DFT results

PBE run on NbOTe (Cmmm) finished: density = 6.930 g/cm^3, avg. NN distance rNN = 2.320 Å, lattice parameter a = 6.790 Å, lattice parameter b = 10.11 Å, cell parameter along the c axis = 3.303 Å, avg. 1NN shell distance (Nb site) = 2.097 Å
PBEsol run on Sr2ZrRuO6 (I4/m) finished: density = 6.002 g/cm^3, avg. NN distance rNN = 2.111 Å, lattice parameter a = 5.634 Å, cell parameter along the c axis = 8.078 Å, mean bond length between the Ru site and its 6 nearest neighbours = 1.972 Å